{"formula": "WO(OH)Cl₂(a) → WO₂Cl₂(a) + H(a) on the W(110) facet", "xc": "harmonic transition-state theory on optB88-vdW//rev-vdW-DF2", "remark": "the same calculation in rev-vdW-DF2 missed its lab check on barriers", "log10 of the forward rate constant in s⁻¹ at 200 °C": 7.1, "log10 of the forward rate constant in s⁻¹ at 300 °C": 8.1, "log10 of the forward rate constant in s⁻¹ at 400 °C": 8.7}
{"formula": "the reaction CHNH* → CH* + NH* on Al/Ir-terminated IrAl(110)", "xc": "harmonic transition-state theory on r2SCAN+rVV10//rev-vdW-DF2", "remark": "the same calculation in rev-vdW-DF2 missed its lab check on barriers", "log10 of the forward rate constant in s⁻¹ at 200 °C": -0.7, "log10 of the forward rate constant in s⁻¹ at 300 °C": 1.7, "log10 of the forward rate constant in s⁻¹ at 400 °C": 3.4, "common logarithm of the rate constant of the back reaction in s⁻¹ per site, at 300 °C and unit coverages": 2.7}
{"formula": "Al(CH₃)₂ClF* → Al(CH₃)₂F* + Cl* on the Al-terminated RuAl(100) surface", "xc": "harmonic transition-state theory on r2SCAN+rVV10//rev-vdW-DF2", "remark": "the same calculation in rev-vdW-DF2 missed its lab check on barriers", "log10 of the forward rate constant in s⁻¹ at 200 °C": 10.7, "log10 of the forward rate constant in s⁻¹ at 300 °C": 10.8, "log10 of the forward rate constant in s⁻¹ at 400 °C": 10.9, "common logarithm of the rate constant of the back reaction in s⁻¹ per site, at 300 °C and unit coverages": 11.2}
{"formula": "SiH₃CH₃* → CH₃* + SiH₃* on TiSi(210) (Si-term., b < c < a)", "xc": "harmonic transition-state theory on RPBE//rev-vdW-DF2", "log10 of the forward rate constant in s⁻¹ at 200 °C": -1.4, "log10 of the forward rate constant in s⁻¹ at 300 °C": 1.1, "log10 of the forward rate constant in s⁻¹ at 400 °C": 2.8, "common logarithm of the rate constant of the back reaction in s⁻¹ per site, at 300 °C and unit coverages": 6.9, "log10 of the reaction probability per gas-surface collision at 300 °C": -12.7}
{"formula": "reaction SiH₂I₂* → SiHI₂* + H* on Ru/Si-terminated CsCl-type RuSi(110)", "xc": "harmonic transition-state theory on optB88-vdW//rev-vdW-DF2", "remark": "the same calculation in rev-vdW-DF2 missed its lab check on barriers; the barrier may be too low, as DFT didn't follow the whole path; it probably has a faster way to split; the saddle is mainly another motion than the bond's breaking", "log10 of the forward rate constant in s⁻¹ at 200 °C": 9.8, "log10 of the forward rate constant in s⁻¹ at 300 °C": 10.2, "log10 of the forward rate constant in s⁻¹ at 400 °C": 10.5, "common logarithm of the rate constant of the back reaction in s⁻¹ per site, at 300 °C and unit coverages": 5.4, "log10 of the reaction probability per gas-surface collision at 300 °C": 0.0}
{"formula": "the reaction Mo((CH3)3CN)2(N(CH3)2)2* → Mo(CH3C(CH2)(CH3)N)((CH3)3CN)(N(CH3)2)2* + H* on Mo(321) precovered with 5.4 Al per nm²", "case": "1.67 nm² cell", "xc": "harmonic transition-state theory on rev-vdW-DF2", "remark": "this method missed its lab check on clean surfaces' barriers; may be too fast, as any rise to the separated fragments isn't counted", "log10 of the forward rate constant in s⁻¹ at 200 °C": 8.6, "log10 of the forward rate constant in s⁻¹ at 300 °C": 9.6, "log10 of the forward rate constant in s⁻¹ at 400 °C": 10.4, "log10 of the reaction probability per gas-surface collision at 300 °C": 0.0}
{"formula": "hydrogen transfer from CH₂C(O)CHCCH* to the Sc/Si-terminated ScSi(010) surface (c < a < b axis convention) to give CH₂C(O)CHCC* and H*", "xc": "harmonic transition-state theory on rev-vdW-DF2", "remark": "this method missed its lab check on barriers", "log10 of the forward rate constant in s⁻¹ at 200 °C": 3.4, "log10 of the forward rate constant in s⁻¹ at 300 °C": 5.2, "log10 of the forward rate constant in s⁻¹ at 400 °C": 6.5, "common logarithm of the rate constant of the back reaction in s⁻¹ per site, at 300 °C and unit coverages": 6.0}
{"formula": "ring opening of adsorbed cyclo[C(CH₂CH₃)(O)CHCHCHCH] to CH₃CH₂C(O)CHCHCHCH* on Ni(111)", "xc": "harmonic transition-state theory on rev-vdW-DF2", "remark": "this method missed its lab check on barriers", "log10 of the forward rate constant in s⁻¹ at 200 °C": 7.9, "log10 of the forward rate constant in s⁻¹ at 300 °C": 8.8, "log10 of the forward rate constant in s⁻¹ at 400 °C": 9.5, "log10 k_r (s⁻¹) for the reverse reaction at 300 °C": 5.1}
{"formula": "the reaction C2H6* → C2H5* + H* on Al/Co-terminated CoAl(110)", "xc": "harmonic transition-state theory on rev-vdW-DF2", "remark": "this method missed its lab check on barriers", "log10 of the forward rate constant in s⁻¹ at 200 °C": 6.7, "log10 of the forward rate constant in s⁻¹ at 300 °C": 7.5, "log10 of the forward rate constant in s⁻¹ at 400 °C": 8.1, "common logarithm of the rate constant of the back reaction in s⁻¹ per site, at 300 °C and unit coverages": 5.5, "log10 of the reaction probability per gas-surface collision at 300 °C": -4.6}
{"formula": "CH₃CH* → CH₂CH* + H* on the Si-terminated NiSi₂(111) surface", "xc": "harmonic transition-state theory on RPBE//rev-vdW-DF2", "log10 of the forward rate constant in s⁻¹ at 200 °C": 8.2, "log10 of the forward rate constant in s⁻¹ at 300 °C": 9.0, "log10 of the forward rate constant in s⁻¹ at 400 °C": 9.6, "common logarithm of the rate constant of the back reaction in s⁻¹ per site, at 300 °C and unit coverages": 6.0}
{"formula": "elementary step CH₃NH* + * → CH₃* + NH* on Si-terminated TiSi₂(111) in the C54 phase", "xc": "harmonic transition-state theory on optB88-vdW//rev-vdW-DF2", "remark": "the same calculation in rev-vdW-DF2 missed its lab check on barriers", "log10 of the forward rate constant in s⁻¹ at 200 °C": -4.6, "log10 of the forward rate constant in s⁻¹ at 300 °C": -1.4, "log10 of the forward rate constant in s⁻¹ at 400 °C": 0.9}
{"formula": "the reaction Me-amd* + H2O* → HMe-amd* + OH* on Ir(111)", "case": "HMe-amd: N,N'-dimethylacetamidine, Me-amd: N,N'-dimethylacetamidinate", "xc": "harmonic transition-state theory on optB88-vdW//rev-vdW-DF2", "remark": "the same calculation in rev-vdW-DF2 missed its lab check on barriers", "log10 of the forward reaction rate per site in s⁻¹ at unit coverages and 200 °C": 5.5, "log10 of the forward reaction rate per site in s⁻¹ at unit coverages and 300 °C": 6.3, "log10 of the forward reaction rate per site in s⁻¹ at unit coverages and 400 °C": 6.9}
{"formula": "the reaction BHCl2* → BHCl* + Cl* on Cu(111)", "xc": "harmonic transition-state theory on RPBE//rev-vdW-DF2", "remark": "the reactant is unbound in this method, so this means little", "log10 of the forward rate constant in s⁻¹ at 200 °C": 10.3, "log10 of the forward rate constant in s⁻¹ at 300 °C": 10.7, "log10 of the forward rate constant in s⁻¹ at 400 °C": 11.1}
{"formula": "decomposition of Zn(C₂H₅)* to Zn* + C₂H₅* over Co(0001)", "xc": "harmonic transition-state theory on rev-vdW-DF2", "remark": "this method missed its lab check on barriers", "log10 of the forward rate constant in s⁻¹ at 200 °C": 4.0, "log10 of the forward rate constant in s⁻¹ at 300 °C": 5.3, "log10 of the forward rate constant in s⁻¹ at 400 °C": 6.3, "common logarithm of the rate constant of the back reaction in s⁻¹ per site, at 300 °C and unit coverages": 5.4}
{"formula": "CH₃CH₂CH(a) → CH₃CH₂C(a) + H(a) on the Ru(101̄1) facet", "xc": "harmonic transition-state theory on r2SCAN+rVV10//rev-vdW-DF2", "remark": "the same calculation in rev-vdW-DF2 missed its lab check on barriers", "log10 of the forward rate constant in s⁻¹ at 200 °C": 11.6, "log10 of the forward rate constant in s⁻¹ at 300 °C": 11.9, "log10 of the forward rate constant in s⁻¹ at 400 °C": 12.1, "common logarithm of the rate constant of the back reaction in s⁻¹ per site, at 300 °C and unit coverages": 2.2}
{"formula": "CH₃(a) → CH₂(a) + H(a) on the Pt(111) facet", "xc": "harmonic transition-state theory on RPBE//rev-vdW-DF2", "log10 of the forward rate constant in s⁻¹ at 200 °C": 3.7, "log10 of the forward rate constant in s⁻¹ at 300 °C": 5.2, "log10 of the forward rate constant in s⁻¹ at 400 °C": 6.2, "common logarithm of the rate constant of the back reaction in s⁻¹ per site, at 300 °C and unit coverages": 7.5}
{"formula": "the reaction HCHO* → HCO* + H* on Si-terminated tetragonal WSi2(112)", "xc": "harmonic transition-state theory on optB88-vdW//rev-vdW-DF2", "remark": "the same calculation in rev-vdW-DF2 missed its lab check on barriers", "log10 of the forward rate constant in s⁻¹ at 200 °C": 1.7, "log10 of the forward rate constant in s⁻¹ at 300 °C": 3.7, "log10 of the forward rate constant in s⁻¹ at 400 °C": 5.1, "common logarithm of the rate constant of the back reaction in s⁻¹ per site, at 300 °C and unit coverages": 4.5, "log10 of the reaction probability per gas-surface collision at 300 °C": 0.0}
{"formula": "the reaction AlHF2* → AlF2* + H* on Al/Rh-terminated RhAl(110)", "xc": "harmonic transition-state theory on RPBE//rev-vdW-DF2", "log10 of the forward rate constant in s⁻¹ at 200 °C": 13.0, "log10 of the forward rate constant in s⁻¹ at 300 °C": 13.1, "log10 of the forward rate constant in s⁻¹ at 400 °C": 13.1, "common logarithm of the rate constant of the back reaction in s⁻¹ per site, at 300 °C and unit coverages": 12.8, "log10 of the reaction probability per gas-surface collision at 300 °C": 0.0}
{"formula": "reaction Al(CH3CH(CH2)CH3)3* + Ti(N(CH3)2)2Cl2* → Al(CH3CH(CH2)CH3)3Cl* + Ti(N(CH3)2)2Cl* on Al-terminated Al3Ti(110)", "xc": "harmonic transition-state theory on rev-vdW-DF2", "remark": "this method missed its lab check on barriers", "log10 of the forward reaction rate per site in s⁻¹ at unit coverages and 200 °C": 8.8, "log10 of the forward reaction rate per site in s⁻¹ at unit coverages and 300 °C": 9.9, "log10 of the forward reaction rate per site in s⁻¹ at unit coverages and 400 °C": 10.6, "common logarithm of the rate constant of the back reaction in s⁻¹ per site, at 300 °C and unit coverages": 8.0}
{"formula": "CH₃CHCH₂* → CH₃CHCH* + H* on the Si-terminated NbSi₂(101̄2) surface", "xc": "harmonic transition-state theory on rev-vdW-DF2", "remark": "this method missed its lab check on barriers", "log10 of the forward rate constant in s⁻¹ at 200 °C": 5.8, "log10 of the forward rate constant in s⁻¹ at 300 °C": 7.1, "log10 of the forward rate constant in s⁻¹ at 400 °C": 8.0, "common logarithm of the rate constant of the back reaction in s⁻¹ per site, at 300 °C and unit coverages": 3.5, "log10 of the reaction probability per gas-surface collision at 300 °C": -1.7}
{"formula": "the reaction CHC(CF3)O* → CC(CF3)O* + H* on Rh(111)", "xc": "harmonic transition-state theory on rev-vdW-DF2", "remark": "this method missed its lab check on barriers", "log10 of the forward rate constant in s⁻¹ at 200 °C": 8.6, "log10 of the forward rate constant in s⁻¹ at 300 °C": 9.4, "log10 of the forward rate constant in s⁻¹ at 400 °C": 10.0, "common logarithm of the rate constant of the back reaction in s⁻¹ per site, at 300 °C and unit coverages": 8.2}
{"formula": "surface reaction SiH₂F₂_ads → SiHF₂_ads + H_ads on NiSi(010) terminated by both Ni and Si atoms (axis convention b < a < c)", "xc": "harmonic transition-state theory on r2SCAN+rVV10//rev-vdW-DF2", "remark": "the same calculation in rev-vdW-DF2 missed its lab check on barriers", "log10 of the forward rate constant in s⁻¹ at 200 °C": 11.4, "log10 of the forward rate constant in s⁻¹ at 300 °C": 11.7, "log10 of the forward rate constant in s⁻¹ at 400 °C": 12.0, "common logarithm of the rate constant of the back reaction in s⁻¹ per site, at 300 °C and unit coverages": 6.4, "log10 of the reaction probability per gas-surface collision at 300 °C": 0.0}
{"formula": "reaction Sc(CH3CH(CH2)CH3)Cp2* → Sc(CH3C(CH2)CH3)Cp2* + H* on Al/Sc-terminated Al3Sc(111)", "xc": "harmonic transition-state theory on RPBE//rev-vdW-DF2", "remark": "a pose with a barely broken bond is lower", "log10 of the forward rate constant in s⁻¹ at 200 °C": 11.0, "log10 of the forward rate constant in s⁻¹ at 300 °C": 11.5, "log10 of the forward rate constant in s⁻¹ at 400 °C": 11.9}
{"formula": "MoO(NH₂)* decomposition to Mo(NH₂)* + O* over Mo/N-terminated β-Mo₂N(001)", "xc": "harmonic transition-state theory on rev-vdW-DF2", "remark": "this method missed its lab check on barriers", "log10 of the forward rate constant in s⁻¹ at 200 °C": -6.1, "log10 of the forward rate constant in s⁻¹ at 300 °C": -2.7, "log10 of the forward rate constant in s⁻¹ at 400 °C": -0.3, "common logarithm of the rate constant of the back reaction in s⁻¹ per site, at 300 °C and unit coverages": 10.2}
{"formula": "decomposition of adsorbed Ti(NH₂)(HI) to adsorbed Ti(NH₂) and adsorbed HI on N/Ti-terminated TiN(100)", "xc": "harmonic transition-state theory on RPBE//rev-vdW-DF2", "log10 of the forward rate constant in s⁻¹ at 200 °C": 5.7, "log10 of the forward rate constant in s⁻¹ at 300 °C": 7.1, "log10 of the forward rate constant in s⁻¹ at 400 °C": 8.1}
{"formula": "Cl detachment step Al(N(CH₃)₂)2Cl(ad) → Al(N(CH₃)₂)2(ad) + Cl(ad) on the Al-terminated theta-CuAl₂(001) slab", "xc": "harmonic transition-state theory on r2SCAN+rVV10//rev-vdW-DF2", "remark": "the same calculation in rev-vdW-DF2 missed its lab check on barriers", "log10 of the forward rate constant in s⁻¹ at 200 °C": 2.6, "log10 of the forward rate constant in s⁻¹ at 300 °C": 4.7, "log10 of the forward rate constant in s⁻¹ at 400 °C": 6.1, "common logarithm of the rate constant of the back reaction in s⁻¹ per site, at 300 °C and unit coverages": 10.1, "log10 of the reaction probability per gas-surface collision at 300 °C": 0.0}
{"formula": "surface reaction H₂O* → OH* + H* on the Si-terminated MnP-type RhSi(011) surface (axes b < a < c)", "xc": "harmonic transition-state theory on RPBE//rev-vdW-DF2", "log10 of the forward rate constant in s⁻¹ at 200 °C": 9.8, "log10 of the forward rate constant in s⁻¹ at 300 °C": 10.3, "log10 of the forward rate constant in s⁻¹ at 400 °C": 10.6, "common logarithm of the rate constant of the back reaction in s⁻¹ per site, at 300 °C and unit coverages": 1.9, "log10 of the reaction probability per gas-surface collision at 300 °C": -3.3}
{"formula": "reaction Ni(CH3C(CH2)CH3)(tmeda)Cl* → Ni(tmeda)Cl* + CH3C(CH2)CH3* on Al/Ni-terminated NiAl(110)", "case": "tmeda: tetramethylethylenediamine", "xc": "harmonic transition-state theory on r2SCAN+rVV10//rev-vdW-DF2", "remark": "the same calculation in rev-vdW-DF2 missed its lab check on barriers; further bonds break past the saddle", "log10 of the forward rate constant in s⁻¹ at 200 °C": 6.3, "log10 of the forward rate constant in s⁻¹ at 300 °C": 7.6, "log10 of the forward rate constant in s⁻¹ at 400 °C": 8.5, "common logarithm of the rate constant of the back reaction in s⁻¹ per site, at 300 °C and unit coverages": -0.1}
{"formula": "reaction cyclo[CH2CH2CH2CH2CH2]* → cyclo[CH2CH2CH2CH2CH]* + H* on N-terminated ε-TaN(10-11)", "xc": "harmonic transition-state theory on optB88-vdW//rev-vdW-DF2", "remark": "the same calculation in rev-vdW-DF2 missed its lab check on barriers", "log10 of the forward rate constant in s⁻¹ at 200 °C": 9.4, "log10 of the forward rate constant in s⁻¹ at 300 °C": 9.8, "log10 of the forward rate constant in s⁻¹ at 400 °C": 10.2, "common logarithm of the rate constant of the back reaction in s⁻¹ per site, at 300 °C and unit coverages": 1.5, "log10 of the reaction probability per gas-surface collision at 300 °C": -0.1}
{"formula": "the reaction CH3CCH* → CH2CCH* + H* on Si-terminated IrSi(011) (axes b < a < c)", "xc": "harmonic transition-state theory on optB88-vdW//rev-vdW-DF2", "remark": "the same calculation in rev-vdW-DF2 missed its lab check on barriers", "log10 of the forward rate constant in s⁻¹ at 200 °C": 3.4, "log10 of the forward rate constant in s⁻¹ at 300 °C": 5.0, "log10 of the forward rate constant in s⁻¹ at 400 °C": 6.2, "common logarithm of the rate constant of the back reaction in s⁻¹ per site, at 300 °C and unit coverages": 10.0, "log10 of the reaction probability per gas-surface collision at 300 °C": 0.0}
{"formula": "SiH₃CH₃* -> SiH₂CH₃* + H* on PtSi(011) with Si termination, in the b < a < c setting", "xc": "harmonic transition-state theory on r2SCAN+rVV10//rev-vdW-DF2", "remark": "the same calculation in rev-vdW-DF2 missed its lab check on barriers", "log10 of the forward rate constant in s⁻¹ at 200 °C": 9.8, "log10 of the forward rate constant in s⁻¹ at 300 °C": 10.1, "log10 of the forward rate constant in s⁻¹ at 400 °C": 10.4, "common logarithm of the rate constant of the back reaction in s⁻¹ per site, at 300 °C and unit coverages": -3.2, "log10 of the reaction probability per gas-surface collision at 300 °C": -2.0}
{"formula": "the reaction SiF3CH3* → SiF2CH3* + F* on Si-terminated tetragonal MoSi2(112)", "xc": "harmonic transition-state theory on r2SCAN+rVV10//rev-vdW-DF2", "remark": "the same calculation in rev-vdW-DF2 missed its lab check on barriers", "log10 of the forward rate constant in s⁻¹ at 200 °C": 1.8, "log10 of the forward rate constant in s⁻¹ at 300 °C": 3.6, "log10 of the forward rate constant in s⁻¹ at 400 °C": 4.8, "common logarithm of the rate constant of the back reaction in s⁻¹ per site, at 300 °C and unit coverages": -3.1, "log10 of the reaction probability per gas-surface collision at 300 °C": -9.3}